* an extra O atom in amorphous W39Si23N38, in one cell, at the most stable site, with nearby atoms Si 1.69, Si 1.70, W 2.31 Å away, without zero-point energy: DFT (r2SCAN) (remark: not checked against measurements; a most stable site has a host atom moved to another place, and a lower one may have been missed; a learned potential made the glass) solution energy at the most stable site (per atom, from triplet O2 gas) -3.59 eV